First-principles data

Q: What does r2SCAN meta-GGA give for RhZr6Te2 (space group No. 189)?
A: The mean atomic volume is 21.7 Å³/atom.

Q: What does r2SCAN meta-GGA give for AlTa5Ge2 (space group No. 140)?
A: The interband ε2 at 3 eV is 15 and the interband ε2 at 5 eV is 12.

Task: estimate the r2SCAN shifted to the HSE06 gap+SOC result for Bi2PdRuHf2 (space group No. 122).
Answer: long-wavelength index of refraction 4.41, high-frequency dielectric constant ε∞ 19.4, refractive index n (λ = 589 nm) 5.21, birefringence in the long-wavelength limit 0.031, birefringence at 589 nm 0.054 and threshold energy for direct absorption of 1 per micrometer 0.68 eV

Task: estimate the r2SCAN+rVV10 result for GaBa4As4 (space group No. 137).
Answer: reflectivity for light of wavelength 450 nm 27 %, reflectivity for light of wavelength 550 nm 28 %, reflectivity for light of wavelength 633 nm 27 % and reflectivity for light of wavelength 650 nm 26 %